First-principles data

formula  case  method  backward pull on the O atom 6.29 fs into the trajectory [eV/Å]  backward pull on the O atom 12.75 fs into the trajectory [eV/Å]  backward pull on the O atom 20.53 fs into the trajectory [eV/Å]  backward pull on the O atom 30.8 fs into the trajectory [eV/Å]  backward pull on the O atom 41.67 fs into the trajectory [eV/Å]  backward pull on the O atom 54.49 fs into the trajectory [eV/Å]
fluorinated m-HfO₂(-111) slab with F coverage of 18.3 nm⁻²  recoil ejection of O from the surface, kick 50° from the outward normal at a random open azimuth to the O atom, which has 3 O-Hf bonds to the surface and lies 1.84 Å below the highest atom, 1.31 nm² cell at 0 K, one trajectory after a recoil of 14.48 eV  r2SCAN molecular dynamics  1.53  4.67  1.84  1.28  0.87  0.30